Simulation summary

Crystal	Space group	System	Functional	Energy relative to the unstrained structure [meV per atom]	⟨σ∥⟩ (tension positive) [GPa]
Pb3SnSeTe3	P4/mmm	+3% (001) biaxial strain, out-of-plane dimension fixed	r²SCAN	21.23	3.151